DFT results

formula, symmetry, theory, average Bader charge of Sc [e], average Bader charge of Zr [e]
Sc7Zr2, Cmcm, r2SCAN, 0.78, -2.55